First-principles data

[PBEsol] rocksalt HfN(001), t_film = 4.5 Å: DOS within ~0.2 eV of EF = 0.479 states/eV per atom
[WC] LaPd2Ge2(100) [I4/mmm], t_film = 6.6 Å: DOS within ~0.2 eV of EF = 0.878 states/eV per atom